Q: What does PBEsol on HSE06 geometries give for a complex of a sulfur atom occupying a carbon lattice site and a carbon vacancy defect in 4H-carborundum (4H polytype, charge +1, spin 1/2, on the hexagonal site of C and the quasi-cubic site of C, about Cs symmetry, nucleus: C with 4 Si at 1.87 to 1.90 Å, 1.88 Å from the atom with the most spin, mean of 2 alike)?
A: The carbon-13 contact hyperfine coupling is 18.4 MHz, the ¹³C anisotropic hyperfine parameter b (A∥ = a + 2b) is 7.26 MHz and the Voronoi spin population of the atom is 0.069 electrons.

Q: What does DFT-HSE06 give for a complex of a zirconium atom occupying a hafnium lattice site and a native oxygen interstitial in monoclinic hafnium(IV) oxide (charge -1, spin 1/2, about C1 symmetry, nucleus: O with 2 O at 2.03 to 2.31 Å, 2 Hf at 2.10 to 2.18 Å and 1 Zr at 2.35 Å, part of the defect and with the most spin) (remark: this charge is never the stable one)?
A: The a_iso(¹⁷O) is -56.7 MHz, the electron–nuclear dipolar coupling constant T for ¹⁷O (A∥ = A_iso + 2T) is -96.7 MHz, the eQV_zz/h at the ¹⁷O nucleus is -8.73 MHz, the EFG asymmetry (Vxx − Vyy)/Vzz is 0.25, the Voronoi spin population of the atom is 0.595 electrons and the local s-channel spin population (PAW-sphere projection) is 0.011 electrons.

Task: estimate the HSE06 on r2SCAN+rVV10 geometries result for polar orthorhombic Hf0.5Zr0.5O2 with Ce substituting for 12.5% of the cations ((111) film at 0% biaxial strain, one quasi-random Hf14Zr14Ce4O64 cell, uniform polarization reversal with the polar and spacer layers swapping roles).
Answer: calculated band gap (at the transition state) 4.02 eV

Q: What does optB88-vdW//rev-vdW-DF2 give for the loss of one H atom from adsorbed CH3CHCHC to the Pt(111) surface, leaving CH2CHCHC* and H* (remark: not checked against measurements)?
A: The reaction energy E_rxn, non-interacting separate adsorbates is 0.06 eV.

Task: estimate the HSE06 + transition-state theory with a kT/h prefactor result for threefold-coordinated Si atom bonded to two Si and one O, close to the HfO2/Si(001) interface (0.6 Å into the Si from interface 2, the lower (001) face of Si against HfO2, total charge 0, reaction: Si-H + HF → Si-F + H2) (remark: one path at one site in one model; not checked against measurements).
Answer: log10 kf (kf in s⁻¹, ZPE-corrected) at 125 °C -0.3, log10 kf (kf in s⁻¹, ZPE-corrected) at 400 °C 5.4, log10 of the ZPE-corrected reverse rate constant in s⁻¹ at 125 °C -16.6 and log10 of the ZPE-corrected reverse rate constant in s⁻¹ at 400 °C -4.3

Q: What does DFT-r2SCAN give for a complex of a beryllium atom occupying an aluminum lattice site and a titanium atom occupying an aluminum lattice site in aluminium nitride (charge 0) (remark: such values missed their lab check)?
A: The initial-state N 1s core-level shift ΔEB with respect to the perfect crystal for the atom at 1.2 Å from the defect centre is 0.23 eV, the initial-state N 1s core-level shift ΔEB with respect to the perfect crystal for the atom at 1.9 Å from the defect centre is -0.18 eV, the average change in nitrogen 1s binding energy from its perfect-crystal value for 2 atoms 2.5 Å from the defect center (initial-state approximation) is 0.49 eV, the average change in nitrogen 1s binding energy from its perfect-crystal value for 2 atoms 2.9 Å from the defect center (initial-state approximation) is -0.44 eV, the initial-state N 1s core-level shift ΔEB with respect to the perfect crystal for the atom at 3.3 Å from the defect centre is 0.61 eV and the initial-state N 1s core-level shift ΔEB with respect to the perfect crystal for the atom at 4.3 Å from the defect centre is -0.21 eV.

Task: estimate the transition-state theory on ωB97M-V//r2SCAN+rVV10 result for the reaction O-La(C5H5)2* + H2O → O-La(C5H5)(OH)* + CpH (co-reactant's ligand exchange; following O-H* + LaCp3 → O-La(C5H5)2* + CpH; the grafted La is bonded to one O and two OH of the surface) on hydroxylated hexagonal La2O3(0001) with a surface OH concentration of 10.0 × 10¹⁴ cm⁻² (1.20 nm² cell) (remark: r2SCAN+rVV10 missed its lab check on barriers; the barrier may be largely the molecule's release from another site; the products lie above the transition state; the reference surface relaxed to a lower form; the surface rearranged as it relaxed).
Answer: log rate (base 10, s⁻¹ per free site) with the gas at 1 Torr as the initial state, at 200 °C 1.2, log rate (base 10, s⁻¹ per free site) with the gas at 1 Torr as the initial state, at 300 °C 1.4, log rate (base 10, s⁻¹ per free site) with the gas at 1 Torr as the initial state, at 400 °C 1.6, common logarithm of the rate constant in s⁻¹ for the adsorbed reactant to cross the barrier at 100 °C 0.2, common logarithm of the rate constant in s⁻¹ for the adsorbed reactant to cross the barrier at 200 °C 3.0 and common logarithm of the rate constant in s⁻¹ for the adsorbed reactant to cross the barrier at 300 °C 4.8

Q: What does RPBE on rescaled r2SCAN geometries give for a free-standing (001) nanofilm (thickness 2.85 nm) of tetragonal tantalum monophosphide [I4_1md] (20 atomic layers, unlike faces with the top one Ta-terminated) (remark: this method missed its lab check on elements' work functions)?
A: The (Φ_top + Φ_bottom)/2 is 4.58 eV.